Simulation summary

1. Hf2Pt3Pd (P4mm, #99): PET-MAD-S 1.6 (machine-learned potential) B0 168 GPa